At the r²SCAN shifted to the HSE06 gap level, ordered Mg$_{0.25}$Zn$_{0.75}$WO$_4$ [P2, #3] shows a direct absorption onset at α = 1 μm⁻¹ of 4.63 eV, a calculated onset–gap separation (E$_{onset}$ − E$_{gap}$) of 0.14 eV, a direct absorption onset at α = 10 μm⁻¹ of 4.99 eV, a 589 nm absorption coefficient due to k-conserving transitions of 0.00 per μm and an ideal solar cell efficiency for a 0.5 μm thick absorber with direct absorption only of 0.0 %. According to r²SCAN shifted to the HSE06 gap, PbLuF5 [C2/c] has a direct absorption onset at α = 1 μm⁻¹ of 6.76 eV, a calculated onset–gap separation (E$_{onset}$ − E$_{gap}$) of 0.24 eV, a direct absorption onset at α = 10 μm⁻¹ of 7.00 eV, a 589 nm absorption coefficient due to k-conserving transitions of 0.00 per μm and an ideal solar cell efficiency for a 0.5 μm thick absorber with direct absorption only of 0.0 %. At the r²SCAN shifted to the HSE06 gap level, Na2LiAlH6 [R-3] shows a direct absorption onset at α = 1 μm⁻¹ of 4.76 eV, a calculated onset–gap separation (E$_{onset}$ − E$_{gap}$) of 0.71 eV, a direct absorption onset at α = 10 μm⁻¹ of 5.26 eV, a 589 nm absorption coefficient due to k-conserving transitions of 0.00 per μm and an ideal solar cell efficiency for a 0.5 μm thick absorber with direct absorption only of 0.0 %. At the r²SCAN shifted to the HSE06 gap level, NaO$_{12}$P$_3$Sn$_4$ [R3c, #161] shows a direct absorption onset at α = 1 μm⁻¹ of 4.85 eV, a calculated onset–gap separation (E$_{onset}$ − E$_{gap}$) of 0.01 eV, a direct absorption onset at α = 10 μm⁻¹ of 4.95 eV, a 589 nm absorption coefficient due to k-conserving transitions of 0.00 per μm and an ideal solar cell efficiency for a 0.5 μm thick absorber with direct absorption only of 0.0 %. At the r²SCAN shifted to the HSE06 gap level, AcK$_2$N$_4$Re [I$\bar{4}$, #82] shows a direct absorption onset at α = 1 μm⁻¹ of 3.03 eV, a calculated onset–gap separation (E$_{onset}$ − E$_{gap}$) of 0.27 eV, a direct absorption onset at α = 10 μm⁻¹ of 3.30 eV, a 589 nm absorption coefficient due to k-conserving transitions of 0.00 per μm and an ideal solar cell efficiency for a 0.5 μm thick absorber with direct absorption only of 4.4 %. According to r²SCAN+rVV10 shifted to the HSE06 gap, C$_5$H$_{10}$Ag$_2$N$_4$S$_2$ [P2/c, #13] has a direct absorption onset at α = 1 μm⁻¹ of 4.74 eV, a calculated onset–gap separation (E$_{onset}$ − E$_{gap}$) of 0.25 eV, a direct absorption onset at α = 10 μm⁻¹ of 4.94 eV, a 589 nm absorption coefficient due to k-conserving transitions of 0.00 per μm and an ideal solar cell efficiency for a 0.5 μm thick absorber with direct absorption only of 0.0 %. According to r²SCAN+rVV10 shifted to the HSE06 gap, CoF$_2$N$_2$ [P$\bar{3}$m1, #164] has a direct absorption onset at α = 1 μm⁻¹ of 6.35 eV, a calculated onset–gap separation (E$_{onset}$ − E$_{gap}$) of 1.14 eV, a direct absorption onset at α = 10 μm⁻¹ of 7.79 eV, a 589 nm absorption coefficient due to k-conserving transitions of 0.00 per μm and an ideal solar cell efficiency for a 0.5 μm thick absorber with direct absorption only of 0.0 %. At the r²SCAN shifted to the HSE06 gap level, Hf2ON2 [P21/c] shows a direct absorption onset at α = 1 μm⁻¹ of 3.75 eV, a calculated onset–gap separation (E$_{onset}$ − E$_{gap}$) of 0.45 eV, a direct absorption onset at α = 10 μm⁻¹ of 4.01 eV, a 589 nm absorption coefficient due to k-conserving transitions of 0.00 per μm and an ideal solar cell efficiency for a 0.5 μm thick absorber with direct absorption only of 0.5 %.